First-principles data

rhombohedral Ga<sub>3</sub>P<sub>3</sub>H<sub>2</sub> in R3m, 2D sheet, 1 layer thick
functional: optB88-vdW
remark: doubtful
VBM depth below vacuum: 3.81 eV

antifluorite dimagnesium germanide in Fm-3m, (111)-oriented surface, 14.7 Å thick film
functional: HSE06@PBE
VBM depth below vacuum: 3.47 eV

monoclinic magnesium metasilicate in C2/m, (100)-oriented surface, 18.9 Å thick film
functional: HSE06@PBE
VBM depth below vacuum: 9.10 eV

SiTe2 in I-42d, (110) surface, 6.7 Å film
functional: PBEsol
VBM depth below vacuum: 5.16 eV